crystal; space group; method; result
monoclinic Pb2Si2O7; C2; r²SCAN; "Eb (hydrogenic acceptor) 215.0 meV; acceptor Bohr radius 2.7 Å; ionisation energy of a hydrogen-like donor 136.8 meV; orbit radius of a donor electron in the hydrogenic model 4.3 Å; effective static dielectric constant seen by a point charge 13.1"
orthorhombic ordered Mg0.5Cd0.5As2; P222_1; r²SCAN; "Eb (hydrogenic acceptor) 19.9 meV; acceptor Bohr radius 25.0 Å; ionisation energy of a hydrogen-like donor 13.9 meV; orbit radius of a donor electron in the hydrogenic model 35.9 Å; effective static dielectric constant seen by a point charge 14.4"
cubic K2Ge2O3; I2_13; r²SCAN; "Eb (hydrogenic acceptor) 80.8 meV; acceptor Bohr radius 10.7 Å; effective static dielectric constant seen by a point charge 8.4"
Cd15ZnSe16S16; R3; r²SCAN; "Eb (hydrogenic acceptor) 42.1 meV; ionisation energy of a hydrogen-like donor 40.6 meV; orbit radius of a donor electron in the hydrogenic model 11.8 Å; effective static dielectric constant seen by a point charge 15.3"